Crystal & Case & Theory & Remark & Ti-N distance at the transition state (a bond that the reaction breaks) [Å] & Lower bound on the transition state's imaginary frequency [cm-1] \\
\hline
clean tantalum (110) surface & reaction Ti(NMe2)3* → Ti(NMe2)2* + NMe2* (further dissociation; following Ti(NMe2)4 → Ti(NMe2)3* + NMe2*; the grafted Ti is bonded to three Ta of the surface), 1.23 nm² surface cell & r2SCAN+rVV10 & a structure isn't fully relaxed; the starting surface has a lower form & 2.94 & 55 \\